Calculated properties

compound, symmetry, method, magnetization M [μB/atom]
Rb2MgHg3F12, R-3m, r2SCAN meta-GGA, 0.11
Li4AmSb2, R-3m, r2SCAN meta-GGA, 1.00